{"compound": "tetragonal germanium oxide", "system": "Ga-for-Ge substitution (Ga_Ge)", "method": "r²SCAN, against HSE06's band edges", "acceptor level above the VBM [eV]": 0.66, "depth of the defect's deepest level from the nearer band edge [eV]": 0.66}